{"compound": "orthorhombic Y-Ni-In-Sn compound Y2NiIn2Sn4", "space_group": "Cmmm", "method": "DFT (r2SCAN)", "average partial charge on yttrium by Bader partitioning [e]": 1.54, "average partial charge on nickel by Bader partitioning [e]": -0.54, "average partial charge on indium by Bader partitioning [e]": 0.01, "average partial charge on tin by Bader partitioning [e]": -0.64}
{"compound": "La4Y3In4", "space_group": "Immm", "method": "DFT (r2SCAN)", "reflectivity (450 nm) [%]": 56, "reflectivity (550 nm) [%]": 58, "reflectivity (633 nm) [%]": 58, "reflectivity (650 nm) [%]": 58}
{"compound": "C20H26N4", "space_group": "P-1", "method": "r2SCAN+rVV10 shifted to the HSE06 gap", "direct absorption onset at α = 1 μm⁻¹ [eV]": 5.03, "computed blueshift of the absorption onset from the bandgap [eV]": 0.12, "direct absorption onset at α = 10 μm⁻¹ [eV]": 5.06, "direct-transition absorption coefficient α(589 nm) [per μm]": 0.00, "ideal solar cell efficiency for a 0.5 μm thick absorber with direct absorption only [%]": 0.0}
{"compound": "orthorhombic V2O2IBr", "space_group": "Pmm2", "method": "r2SCAN+U+rVV10", "effective electron mass in the b direction [m_0]": 1.7, "effective electron mass in the a direction [m_0]": 3.1}
{"compound": "orthorhombic Ni-Cu-Zn compound NiCu5Zn6", "space_group": "Cmmm", "method": "DFT (r2SCAN)", "minimum nickel–zinc bond distance d_min [angstrom]": 2.48, "minimum copper–zinc bond distance d_min [angstrom]": 2.50}
{"compound": "trigonal lanthanum titanium sulfide La6Ti3S14", "space_group": "P3", "method": "DFT (r2SCAN)", "density of states effective mass for electrons [m_0]": 9.8, "effective density of states in the conduction band at 300 K [cm⁻³]": 7.7e+20, "energy of the next same-spin conduction band above the lowest conduction band [eV]": 0.00, "hole eff. mass [m_0]": 42, "valence band DOS mass [m_0]": 13, "effective valence band density of states (300 K) [cm⁻³]": 1.1e+21}
{"compound": "monoclinic CaNi(SO4)2", "space_group": "C2/m", "method": "r2SCAN+U shifted to the HSE06 gap", "direct absorption onset at α = 1 μm⁻¹ [eV]": 5.73, "computed blueshift of the absorption onset from the bandgap [eV]": 0.10, "direct absorption onset at α = 10 μm⁻¹ [eV]": 6.39, "direct-transition absorption coefficient α(589 nm) [per μm]": 0.00, "ideal solar cell efficiency for a 0.5 μm thick absorber with direct absorption only [%]": 0.0}
{"compound": "orthorhombic Ti-Mo-Au compound Ti3MoAu", "space_group": "Cmcm", "method": "DFT (r2SCAN)", "computed band gap [eV]": 0.00}